Simulation summary

formula & space group & functional & average volume per atom [Å^3/atom] \\
\hline
SrThN2 (strontium thorium nitride) & P63/mmc, No. 194 & r²SCAN & 18 \\
(XeF2)(IF5) & I4/m & r²SCAN+rVV10 & 16 \\
Ca2Pd12As7 (calcium palladium arsenide) & P-3, No. 147 & r²SCAN & 17 \\
PdCu2Au & Pmmn & r²SCAN & 14 \\
intermetallic TiCu5 & F-43m, No. 216 & r²SCAN & 12 \\
Mg8Ir2Bi & Cm & r²SCAN & 20 \\
FeCoAlGe & P4mm & r²SCAN & 11 \\
RaAuAmSe3 & Cmcm & r²SCAN+rVV10 & 28 \\
FeCo5Ge3 (iron cobalt germanide) & P63/mcm, No. 193 & r²SCAN & 12 \\
Fr3InGa8 & I-4m2 & r²SCAN & 28 \\
intermetallic La2Pd4InAl3 & P-4m2, No. 115 & r²SCAN & 20 \\
intermetallic PuNiGa & P-62m, No. 189 & r²SCAN & 18 \\